Computed values

In the lab, ZrPt (Cmcm) shows a band gap of 0 eV (a metal, no gap).
Q: What does PW91 give for ZrPt (space group Cmcm)?
A: The computed band gap is 0.00 eV.